Experiment gives MnTe2 (pyrite, Pa-3) an ordered moment of 5 μB (for Mn). TPSS predicts that MnTe2 in P6_3mc has a D(E) averaged from about 0.2 eV below to about 0.2 eV above EF of 0.458 states/eV per atom, a spin polarisation in the vicinity of the Fermi level of 58.88 % and a largest local spin magnetic moment μ_spin of 3.324 μ_B.
HSE06 hybrid DFT gives Hg4Se3Te in R3m (on the lattice of Cd4Se3Te) a calculated band-gap energy of 0.00 eV.
PET-MAD-S 1.6 (machine-learned potential) predicts that Ca2GeF8 in C2/m has a mean atomic volume of 12.9 Å^3/atom.
HSE06 hybrid DFT predicts that Si3Ge7 in I-4m2 (+0.8% uniaxial strain along [100]) has a calculated Eg^dir of 0.865 eV, an E_strained − E_unstrained of 0.515 meV per atom and a σ_uniaxial (tensile > 0) of 1.265 GPa.
r2SCAN meta-GGA gives PbCd2Te3 in P3m1 a mean atomic volume of 39.0 Å^3/atom.
r2SCAN meta-GGA gives chalcopyrite AuInSe2 a wavenumber of the lowest-lying optical phonon at the Brillouin zone centre (negative if imaginary) of -27.36 1/cm.
evGW0@r²SCAN gives Ge2SeTe in Pmn2_1 a calculated Eg^dir of 1.019 eV.
r2SCAN meta-GGA predicts that FeCo3Ni2 in Amm2 has a D(E) averaged from about 0.2 eV below to about 0.2 eV above EF of 0.797 states/eV per atom, a spin polarisation in the vicinity of the Fermi level of -66.18 % and a largest local spin magnetic moment μ_spin of 2.920 μ_B.
DFT (PBEsol) predicts that InTa3Bi5 in P6/mmm (-2% biaxial strain in the (10-10) plane) has a mean atomic volume of 27.1 Å^3/atom.
PET-MAD-S 1.6 (machine-learned potential) predicts that Pd4Cu3Ga in Cmmm (Cmmm order with 42% unlike pairs) has a bulk elastic modulus of 138 GPa.
r2SCAN meta-GGA predicts that Au2CuZrTe4 in I-42m has a formation energy of -0.25 eV/atom.
r2SCAN meta-GGA gives orthorhombic NiGe (+1.5% shear strain between [010] and [100]) a D(E) averaged from about 0.2 eV below to about 0.2 eV above EF of 0.302 states/eV per atom, an E_strained − E_unstrained of 1.107 meV per atom and a σ_shear of 1.767 GPa.
BEEF-vdW predicts that Cd4SnSe5 in I4/mmm (+1.5% uniaxial strain along [110]) has a mean atomic volume of 25.3 Å^3/atom.
vdW-DF-C09 gives LiBSe2 in I-42d a mean atomic volume of 17.9 Å^3/atom.
BLYP predicts that Sr2CoBiO6 in I4/m has a calculated band-gap energy of 0.00 eV.
PET-OMat-S (machine-learned potential) gives Ni2Pd2Sn3 in Amm2 a mean atomic volume of 18.2 Å^3/atom.